{"formula": "the reaction Mo(C6H6)* → Mo(cyclo[CCHCHCHCHCH])* + H* on Mo(111)", "xc": "rev-vdW-DF2", "C–H distance in the transition state, breaking bond [Å]": 1.74, "transition-state imaginary-mode wavenumber with immobile slab atoms, sign dropped [cm⁻¹]": 780, "total net Bader charge of the adsorbed species in the TS geometry [e]": -1.12, "zero-point energy correction to the forward activation energy [eV]": -0.25}
{"formula": "amorphous In-Zn oxide (In:Zn = 1:2)", "case": "O atom (bonded to 1 In and 3 Zn; 2.63 Å from the defect) at an O vacancy (charge 0; the missing O was bonded to 1 In and 3 Zn; nearest metals In at 1.3 Å, Zn at 1.7 Å, Zn at 2.4 Å, Zn at 2.6 Å and Zn at 3.5 Å)", "xc": "r2SCAN meta-GGA", "remark": "not checked against measurements; a learned potential made the glass; with the core hole its sign may differ", "initial-state O 1s core-level binding energy shift relative to the O average in the defect-free film [eV]": 0.36, "initial-state contribution to the O 1s binding energy shift, referenced to the same atom with no defect present [eV]": 0.29}
{"formula": "defect-pyrochlore BaSnO3", "case": "stress-free, space group Fd-3m", "xc": "r2SCAN+rVV10", "remark": "not checked against measurements; the defect-pyrochlore cell's phonons weren't tested", "lattice constant along the shortest axis [Å]": 10.799, "length of the intermediate cell axis [Å]": 10.799, "length of the longest cell axis [Å]": 10.799, "V_cell/Z [Å^3]": 78.71, "maximum displacement from an ideal lattice site [Å]": 0.13}
{"formula": "Ir(C2H4)2(acac) adsorbed on the Ir(211) surface", "case": "acac: acetylacetonate", "xc": "RPBE//rev-vdW-DF2", "remark": "the same calculation in rev-vdW-DF2 missed its lab check", "E_ads (negative if bound) [eV]": -0.46, "E_f (vs. Ir(s), CH4(g), H2O(g), H2(g)) [eV]": 11.21}